DFT results

Crystal  Symmetry  Case  Functional  Remark  Result
Si2N2O  Cmc21  B on Si's site next to B on Si's site, in its lowest form at each charge  r²SCAN  the supercell may bias an open shell's anisotropy; not checked against measurements  lowest eigenvalue of the elastic dipole tensor in charge state -1, with the Fermi level at the VBM (positive for lattice expansion) -16.0 eV; intermediate principal value of the elastic dipole tensor (positive = expansive) for charge state -1, Fermi level at the VBM -12.9 eV; largest principal value of the elastic dipole tensor in charge state -1 with the Fermi level at the VBM (positive for lattice expansion) -11.9 eV
zircon-type ZrSiO4  -  complex of La at the Zr position and Y at the Zr position, most favourable atomic arrangement for each defect charge  HSE06  the supercell may bias an open shell's anisotropy; not checked against measurements  lowest eigenvalue of the elastic dipole tensor in charge state -1, with the Fermi level at the VBM (positive for lattice expansion) 33.4 eV; intermediate principal value of the elastic dipole tensor (positive = expansive) for charge state -1, Fermi level at the VBM 35.8 eV; largest principal value of the elastic dipole tensor in charge state -1 with the Fermi level at the VBM (positive for lattice expansion) 42.4 eV
monoclinic gallium sesquioxide  -  complex of Ca at the Ga position and Ge at the Ga position, most favourable atomic arrangement for each defect charge  HSE06  not checked against measurements  lowest principal elastic dipole moment at charge 0 (positive sign: defect expands the lattice) 10.2 eV; intermediate principal elastic dipole component, charge 0 (sign convention: positive = expansive) 13.1 eV; maximum eigenvalue of the elastic dipole tensor P_ij for q = 0 (positive = expansive) 15.5 eV
ZB gallium monoarsenide  -  complex of Fe at the Ga position and a Ga vacancy, at the energy minimum of the migration path  r²SCAN  this method missed its lab check  lowest eigenvalue of the elastic dipole tensor in charge state -3, with the Fermi level at the VBM (positive for lattice expansion) -7.3 eV; intermediate principal value of the elastic dipole tensor (positive = expansive) for charge state -3, Fermi level at the VBM -5.9 eV; largest principal value of the elastic dipole tensor in charge state -3 with the Fermi level at the VBM (positive for lattice expansion) -5.3 eV
diamond cubic elemental silicon  No. 227  complex of Au on a lattice site and B on a lattice site, most favourable atomic arrangement for each defect charge  DD-r2SCAN  the spin is unsure  lowest principal elastic dipole moment at charge 0 (positive sign: defect expands the lattice) -15.0 eV; intermediate principal elastic dipole component, charge 0 (sign convention: positive = expansive) -14.3 eV; maximum eigenvalue of the elastic dipole tensor P_ij for q = 0 (positive = expansive) 0.5 eV
θ-aluminum(III) oxide  No. 12  complex of F at the O position and Mg at the Al position, most favourable atomic arrangement for each defect charge  HSEsol  not checked against measurements  lowest eigenvalue of the elastic dipole tensor in charge state -2, with the Fermi level at the VBM (positive for lattice expansion) 7.7 eV; intermediate principal value of the elastic dipole tensor (positive = expansive) for charge state -2, Fermi level at the VBM 13.4 eV; largest principal value of the elastic dipole tensor in charge state -2 with the Fermi level at the VBM (positive for lattice expansion) 18.7 eV
fluorite calcium difluoride  -  interstitial S, at the energy minimum of the migration path  HSE06  a rival form or path lies close; not checked against measurements  lowest eigenvalue of the elastic dipole tensor in charge state +2, with the Fermi level at the VBM (positive for lattice expansion) 15.0 eV; intermediate principal value of the elastic dipole tensor (positive = expansive) for charge state +2, Fermi level at the VBM 15.0 eV; largest principal value of the elastic dipole tensor in charge state +2 with the Fermi level at the VBM (positive for lattice expansion) 16.7 eV
quartz (silicon(IV) oxide)  No. 154  complex of N at the O position and S at the O position, most favourable atomic arrangement for each defect charge  r²SCAN  not checked against measurements  lowest eigenvalue of the elastic dipole tensor in charge state +1, with the Fermi level at the VBM (positive for lattice expansion) -6.5 eV; intermediate principal value of the elastic dipole tensor (positive = expansive) for charge state +1, Fermi level at the VBM 0.1 eV; largest principal value of the elastic dipole tensor in charge state +1 with the Fermi level at the VBM (positive for lattice expansion) 6.1 eV
monoclinic hafnium(IV) oxide  -  complex of Lu at the Hf position and Ta at the Hf position, most favourable atomic arrangement for each defect charge  HSEsol  the supercell may bias an open shell's anisotropy; not checked against measurements  lowest eigenvalue of the elastic dipole tensor in charge state +1, with the Fermi level at the VBM (positive for lattice expansion) -0.3 eV; intermediate principal value of the elastic dipole tensor (positive = expansive) for charge state +1, Fermi level at the VBM 0.9 eV; largest principal value of the elastic dipole tensor in charge state +1 with the Fermi level at the VBM (positive for lattice expansion) 2.6 eV
wurtzite aluminium nitride  No. 186  complex of Zn at the Al position and an Al vacancy, most favourable atomic arrangement for each defect charge  HSE06  the pair may not be bound; not checked against measurements  lowest eigenvalue of the elastic dipole tensor in charge state -2, with the Fermi level at the VBM (positive for lattice expansion) -2.6 eV; intermediate principal value of the elastic dipole tensor (positive = expansive) for charge state -2, Fermi level at the VBM 18.8 eV; largest principal value of the elastic dipole tensor in charge state -2 with the Fermi level at the VBM (positive for lattice expansion) 22.0 eV
cubic BAs  F-43m  vanadium (V, which isn't a vacancy) on B's site, in its lowest form at each charge  r²SCAN  not checked against measurements  lowest eigenvalue of the elastic dipole tensor in charge state -1, with the Fermi level at the VBM (positive for lattice expansion) 9.8 eV; intermediate principal value of the elastic dipole tensor (positive = expansive) for charge state -1, Fermi level at the VBM 9.8 eV; largest principal value of the elastic dipole tensor in charge state -1 with the Fermi level at the VBM (positive for lattice expansion) 11.3 eV
tetragonal rutile tin(IV) oxide  -  Mo at the Sn position, most favourable atomic arrangement for each defect charge  DD-r2SCAN  not checked against measurements  lowest eigenvalue of the elastic dipole tensor in charge state +2, with the Fermi level at the VBM (positive for lattice expansion) -11.4 eV; intermediate principal value of the elastic dipole tensor (positive = expansive) for charge state +2, Fermi level at the VBM -7.1 eV; largest principal value of the elastic dipole tensor in charge state +2 with the Fermi level at the VBM (positive for lattice expansion) 0.0 eV
cubic zinc monosulfide  -  complex of Na at the Zn position and Na at the Zn position, most favourable atomic arrangement for each defect charge  DD-r2SCAN  the pair may not be bound; not checked against measurements  lowest eigenvalue of the elastic dipole tensor in charge state -2, with the Fermi level at the VBM (positive for lattice expansion) 10.3 eV; intermediate principal value of the elastic dipole tensor (positive = expansive) for charge state -2, Fermi level at the VBM 12.7 eV; largest principal value of the elastic dipole tensor in charge state -2 with the Fermi level at the VBM (positive for lattice expansion) 12.8 eV
cubic indium monophosphide  No. 216  complex of Si at the In position and interstitial H, most favourable atomic arrangement for each defect charge  DD-r2SCAN  -  lowest principal elastic dipole moment at charge 0 (positive sign: defect expands the lattice) -6.1 eV; intermediate principal elastic dipole component, charge 0 (sign convention: positive = expansive) -6.1 eV; maximum eigenvalue of the elastic dipole tensor P_ij for q = 0 (positive = expansive) -5.2 eV
bixbyite In2O3  Ia-3  Al on In's site next to Si on In's site, in its lowest form at each charge  r²SCAN  not checked against measurements  lowest eigenvalue of the elastic dipole tensor in charge state +1, with the Fermi level at the VBM (positive for lattice expansion) -24.8 eV; intermediate principal value of the elastic dipole tensor (positive = expansive) for charge state +1, Fermi level at the VBM -21.6 eV; largest principal value of the elastic dipole tensor in charge state +1 with the Fermi level at the VBM (positive for lattice expansion) -11.3 eV
tetragonal hafnium(IV) silicate (HfSiO4)  No. 141  complex of Al at the Si position and Ti at the Hf position, most favourable atomic arrangement for each defect charge  r²SCAN  not checked against measurements  lowest eigenvalue of the elastic dipole tensor in charge state -1, with the Fermi level at the VBM (positive for lattice expansion) -4.3 eV; intermediate principal value of the elastic dipole tensor (positive = expansive) for charge state -1, Fermi level at the VBM -3.8 eV; largest principal value of the elastic dipole tensor in charge state -1 with the Fermi level at the VBM (positive for lattice expansion) 5.8 eV